DFT results

[LAK on r2SCAN geometries] amorphous InGaZnO4 generated with a cooling rate of 3 K/ps, O atom (bonded to 2 Ga and 1 Zn; 3.80 Å from the defect) at interstitial H (charge +1; as a hydroxyl; nearest metals Zn at 2.4 Å, In at 2.6 Å, In at 2.7 Å, In at 2.8 Å and In at 2.8 Å) (remark: such values missed their lab check; a learned potential made the glass; the sign means little, as η is near 1): ¹⁷O quadrupolar coupling constant C_Q = 2.39 MHz